As1 Be2 K2 P1 [#187] by DFT (PBE) -> volume 21.7 Å³/atom
B20 AuBe by PET-OMat-S (machine-learned potential) -> formation energy -0.19 eV/atom